DFT results

orthorhombic La3CuAu2 (Cmmm, #65) | r2SCAN meta-GGA | interband ε_2 at 0.5 eV 39 | interband ε_2 at 0.75 eV 28 | interband ε_2 at 1 eV 22 | interband ε_2 at 1.25 eV 17 | interband ε_2 at 1.5 eV 13 | interband ε_2 at 2 eV 17
monoclinic Ca3Mg7Au4 (C2/m, #12) | r2SCAN meta-GGA | D(E_F) 0.45 per eV per atom